{"formula": "triclinic C16H17N3O4", "sg": "P-1, #2", "xc": "r²SCAN+rVV10", "H–O nearest-neighbor distance [Å]": 0.99, "H–N nearest-neighbor distance [Å]": 1.04, "C–H nearest-neighbor distance [Å]": 1.08, "C–O nearest-neighbor distance [Å]": 1.23, "O–N nearest-neighbor distance [Å]": 1.23, "C–N nearest-neighbor distance [Å]": 1.29}
{"formula": "cubic gadolinium nitride (GdN)", "sg": "Fm-3m, #225", "xc": "r²SCAN", "Gd–N nearest-neighbor distance [Å]": 2.49}
{"formula": "hexagonal Cu2 Rh3 Y1", "sg": "P6/mmm, #191", "xc": "r²SCAN", "Rh–Cu nearest-neighbor distance [Å]": 2.52, "Y–Cu nearest-neighbor distance [Å]": 3.01}
{"formula": "monoclinic K3 La1 Te6 Th2", "sg": "C2/m, #12", "xc": "r²SCAN+rVV10", "Th–Te nearest-neighbor distance [Å]": 3.17, "La–Te nearest-neighbor distance [Å]": 3.24, "K–Te nearest-neighbor distance [Å]": 3.42}
{"formula": "trigonal Ce1 H1 Pd1 Sb1", "sg": "P3m1, #156", "xc": "r²SCAN", "Pd–H nearest-neighbor distance [Å]": 1.74, "Ce–H nearest-neighbor distance [Å]": 2.64, "Pd–Sb nearest-neighbor distance [Å]": 2.66}
{"formula": "orthorhombic Rh3 Si1 Y4", "sg": "Pmm2, #25", "xc": "r²SCAN", "Rh–Si nearest-neighbor distance [Å]": 2.51, "Rh–Rh nearest-neighbor distance [Å]": 2.75, "Y–Rh nearest-neighbor distance [Å]": 2.87}
{"formula": "orthorhombic Ag1 Ba1 In2", "sg": "Cmcm, #63", "xc": "r²SCAN", "Ag–In nearest-neighbor distance [Å]": 2.83, "Ba–Ag nearest-neighbor distance [Å]": 3.50}
{"formula": "rhombohedral C1 Te1 Ti6", "sg": "R-3m, #166", "xc": "r²SCAN", "Ti–C nearest-neighbor distance [Å]": 2.07, "Ti–Te nearest-neighbor distance [Å]": 2.86}